Calculated properties

Compound	System	Method	Remark	Isotropic component of the ¹⁷⁷Hf hyperfine tensor [MHz]	b(¹⁷⁷Hf) in A∥ = a + 2b [MHz]
monoclinic HfO₂	Mo interstitial (Moᵢ), charge +3, spin 1/2, about C1 symmetry, nucleus: Hf with 7 O at 2.06 to 2.21 Å, 2.89 Å from the atom with the most spin	PBEsol on HSE06 geometries	hardly checked against measurements for such a metal; the isotropic part lacks core polarization	-3.82	2.57